DFT results

We ran PBE on Ni9Sb8Zn7 in Fm-3m and found that its E_f is -0.19 eV atom⁻¹.
When Al7P6As in R3m is calculated with PBEsol, the E_f is -0.55 eV atom⁻¹.
We ran rVV10 on IrOsS4 in P2/m and found that its E_f is -0.28 eV atom⁻¹.
When AgCuGa2O4 in P-6m2 is calculated with PW91 (remark: doubtful: it includes the strain energy of another functional's geometry), the E_f is -1.34 eV atom⁻¹.
We ran r2SCAN on Li2O3Si in Cmc2_1 and found that its E_f is -2.78 eV atom⁻¹. Experimentally, it has a formation enthalpy of -1648.1 kJ/mol, or -2.8469 eV/atom (298 K).
When AuB2C2Li in P-3m1 is calculated with r2SCAN (remark: doubtful: it includes the strain energy of another functional's geometry), the E_f is -0.02 eV atom⁻¹.
When CuInSn in I4mm is calculated with PBEsol, the E_f is 0.08 eV atom⁻¹.
We ran PBEsol on PdSiTi4 in P-6m2 (remark: doubtful: it includes the strain energy of another functional's geometry) and found that its E_f is -0.51 eV atom⁻¹.
We ran SevenNet-l3i5 (machine-learned potential) on HfO6PbSrTi in I-4 and found that its E_f is -2.84 eV atom⁻¹.
When In4GaNAs4 in I-4m2 is calculated with PET-OMAD-S (machine-learned potential), the E_f is -0.08 eV atom⁻¹.
We ran PBE+U on Fe2Mo2O7 in Fdd2 and found that its E_f is -1.81 eV atom⁻¹.
We ran PBE on TaTe4 in P4/mcc (remark: doubtful: it includes the strain energy of another functional's geometry) and found that its E_f is -0.23 eV atom⁻¹.
When AuGaH4 in Cmmm is calculated with PBE+D3(BJ), the E_f is 0.28 eV atom⁻¹.
When AgAuTe in Cmcm is calculated with PBE, the E_f is -0.01 eV atom⁻¹.
We ran rSCAN on Sr2WReO6 in Fm-3m (remark: doubtful: it includes the strain energy of another functional's geometry) and found that its E_f is -2.45 eV atom⁻¹.
When CPbSiSn in P3m1 is calculated with rSCAN (remark: doubtful: it includes the strain energy of another functional's geometry), the E_f is 0.66 eV atom⁻¹.